DFT results

With r2SCAN, we obtain for a vacant O site with SH introduced, near the interface of amorphous Al2O3 on amorphous InGaZnO4 (0.6 Å from interface 1 on the amorphous Al2O3 side) (remark: one site in one model; a lower structure may be missing; the passivant doesn't stay bonded at the defect; the defect moves or rebonds away from this site; includes a wider rearrangement of the stack; its depth differs with its charge; not checked against measurements) a binding energy (positive if bound) relative to a free SH radical (Fermi level at the VBM of amorphous InGaZnO4) of 1.80 eV.